Calculated properties

Sr2PbTeSe2 (space group I4/mmm) / r2SCAN+rVV10 / net magnetization: 0.00 Bohr magnetons per atom